DFT results

Within r2SCAN on r2SCAN+rVV10 geometries, HfS2 (P-3m1) with V on 4.17% of the Hf sites (6.2×10²⁰ cm⁻³) (bulk layered crystal, periodic array of neutral dopants, at the undoped r2SCAN+rVV10 lattice, no spin-orbit coupling) (remark: not checked against measurements) is found to have a calculated mean energy of the minority-spin impurity band in the gap (above the valence band edge) of 1.27 eV, a calculated bottom of the minority-spin impurity band in the gap (above the valence band edge) of 1.17 eV, a calculated top of the minority-spin impurity band in the gap (above the valence band edge) of 1.30 eV, a filling of the minority-spin impurity band in the gap of 0.0 %, a share on V of the minority-spin impurity band in the gap of 67 % and a share on V's neighbors of the minority-spin impurity band in the gap of 7 %.

Within TASK on r2SCAN geometries, R3m InGaZnO4 with 11.1% of the Ga atoms replaced by Pb (1.4×10²¹ cm⁻³) (Ga/Zn layer-ordered crystal, periodic neutral dopants, pristine r2SCAN cell, no SOC) (remark: not checked against measurements) is found to have a calculated mean energy of the minority-spin impurity band in the gap (above the valence band edge) of 2.24 eV, a calculated bottom of the minority-spin impurity band in the gap (above the valence band edge) of 1.81 eV, a calculated top of the minority-spin impurity band in the gap (above the valence band edge) of 2.35 eV, a filling of the minority-spin impurity band in the gap of 0.0 %, a share on Pb of the minority-spin impurity band in the gap of 35 % and a share on Pb's neighbors of the minority-spin impurity band in the gap of 47 %.

cubic BN (F-43m) containing 5.3×10²¹ cm⁻³ substitutional Ge on N sites (6.25% site fraction) (without spin-orbit coupling, r2SCAN cell size and shape kept as before doping, periodically spaced neutral dopants, local point group -43m) was studied in r²SCAN (remark: not checked against measurements; another form is close in energy, and other methods may prefer it; its carriers are neither clearly free nor bound; the valence band edge is ill-defined), where its calculated mean energy of the minority-spin impurity band in the gap (above the valence band edge) equals 1.87 eV, its calculated bottom of the minority-spin impurity band in the gap (above the valence band edge) equals 1.46 eV, its calculated top of the minority-spin impurity band in the gap (above the valence band edge) equals 2.43 eV, its filling of the minority-spin impurity band in the gap equals 67 %, its share on Ge of the minority-spin impurity band in the gap equals 35 % and its share on Ge's neighbors of the minority-spin impurity band in the gap equals 29 %.

Within TASK on r2SCAN geometries, crystalline InAlP2 (P-4m2) with 6.8×10²⁰ cm⁻³ of Ge impurities at 6.25% Al-site occupancy (ordered alloy, periodic dopants in charge state q = 0, undoped lattice parameters from r2SCAN, w/o SOC) (remark: not checked against measurements) is found to have a calculated mean energy of the minority-spin impurity band in the gap (above the valence band edge) of 2.30 eV, a calculated bottom of the minority-spin impurity band in the gap (above the valence band edge) of 2.15 eV, a calculated top of the minority-spin impurity band in the gap (above the valence band edge) of 2.38 eV, a filling of the minority-spin impurity band in the gap of 0.0 %, a share on Ge of the minority-spin impurity band in the gap of 30 % and a share on Ge's neighbors of the minority-spin impurity band in the gap of 43 %.